Calculated properties

Q: What does r2SCAN give for MnP2S6 (C2/c, no. 15)?
A: The hole effective mass at 9° from the normal to the bc plane is 1.6 mₑ, the hole mass along the b-axis is 1.6 mₑ and the effective mass of holes at 9° to the c-axis is 3.9 mₑ.

Task: estimate the r2SCAN result for TaPuO4 (P2/c, no. 13).
Answer: DOS effective mass md* of the conduction band 17 mₑ, effective density of states at the conduction band edge at room temperature 1.7e+21 cm^-3, gap to the next-higher conduction band in the same spin channel 0.02 eV, effective mass of holes 36 mₑ, hole density-of-states effective mass 16 mₑ and effective density of states in the valence band at room temperature 1.6e+21 cm^-3

Task: estimate the r2SCAN result for InPd3Mg2Y3 (Amm2, no. 38).
Answer: EFG Vzz (Mg) 0.58 ×10²¹ V/m², asymmetry parameter η of the Mg EFG tensor 0.44, Mg quadrupolar coupling constant CQ (absolute value) 2.79 MHz, highest NQR transition frequency for Mg 0.807 MHz, EFG Vzz (In) 4.86 ×10²¹ V/m² and asymmetry parameter η of the In EFG tensor 0.72

Task: estimate the r2SCAN result for InTi4MgC2 (P-6m2, no. 187).
Answer: worst-axis ρ0λ 66.2 ×10⁻¹⁶ Ω m²

Q: What does r2SCAN+U give for CrBiCaO5 (P2_1/c, no. 14)?
A: The Bi 6s electron count per atom (filled states) is 1.7, the barycentre of the filled part of the Bi 6s band referenced to the valence band edge Ev is -9.38 eV, the Bi 6p electron count per atom (filled states) is 1.3, the barycentre of the filled part of the Bi 6p band referenced to the valence band edge Ev is -4.73 eV, the Cr 3d electron count per atom (filled states) is 3.9 and the barycentre of the filled part of the Cr 3d band referenced to the valence band edge Ev is -4.85 eV.

Task: estimate the r2SCAN result for InZn5 (Cmmm, no. 65).
Answer: optical dielectric constant (real part, 633 nm) -27 and imaginary part of the dielectric function at 633 nm 7.0

Q: What does r2SCAN give for NbPd7 (I4/mmm)?
A: The dNN(Nb–Pd) is 2.73 Å and the NN Pd–Pd separation is 2.73 Å.

Q: What does r2SCAN+rVV10 give for GdFe(CN)6·4H2O (Cmcm)?
A: The shear modulus is 12.0 GPa, the elastic modulus is 32.6 GPa, the Poisson's ratio is 0.36, the volumetric mass density is 2.35 g/cm^3, the bulk modulus is 37.1 GPa and the universal anisotropy index A^U is 0.59.